Formula & Case & Method & Remark & out-of-plane IR intensity per cell [km/mol] \\
\hline
Q³ α-cristobalite SiO$_2$(101) surface (4.9 SiOH nm⁻²) & band of the bend of CH bonded to two C and Ru (mixed with the C-C stretch of CH bonded to two C and Ru; the 4th highest in wavenumber of 5 such; 2 modes per cell) at the reacting site before the step O-Ru(C5H5)* + H2O + H2O → O-Ru(OH)* + CpH + H2O (earlier: RuCp2 binds at O-H and loses Cp as CpH), supercell cross-section 1.6 nm² & r²SCAN+rVV10 & not checked against measurements & 1.2 \\